Calculated properties

Experiment gives GaTe (C2/m) a formation enthalpy of -78.8 kJ/mol (298 K, calorimetry). Calculations on beta-gallium telluride with rev-vdW-DF2 yield an E<sub>form</sub> of -0.3 eV/atom.
Calculations on Co1 Ru1 Si4(110) [No. 12] (film thickness 7.1 Å) with r²SCAN (remark: doubtful: it includes the strain energy of another functional's geometry) yield a surface energy γ of 1.9 J/m2.
Calculations on Ga3 Y1(0001) [No. 194] (film thickness 9.0 Å) with GGA-PBEsol (remark: doubtful) yield a N(E) within ~0.2 eV of E<sub>F</sub> of 0.699 states/eV per atom.
With GGA-PBE, we obtain for a free-standing 2D crystal of Pd2 S1 Se2 Te1 (remark: doubtful) an E<sub>vac</sub> − E<sub>VBM</sub> of 5.1 eV.
Calculations on Ag<sub>Li</sub> (next to 2 Fe, 4 Li and 4 N) in lithium iron nitride [No. 15] (1 out of 12) with r²SCAN (remark: doubtful: it includes the strain energy of another functional's geometry) yield a substitution energy of 3.1 eV.
With LDA, we obtain for Hf1 S4 Sn1(110) [No. 74] (film thickness 10.3 Å) (remark: doubtful: it includes the strain energy of another functional's geometry) a surface energy γ of 0.5 J/m2.
With r²SCAN, we obtain for the (100) surface of In3PAs2 [I-4m2] (6.4 Å film) a surface energy γ of 0.7 J/m2.
In experiments on bulk Sb2S3 (Pnma), the band gap is 1.7 eV (0 K). Calculations on a free-standing 2D crystal of antimony trisulfide [No. 12] (1-layer) with HSE03 yield a calculated band gap of 1.8 eV.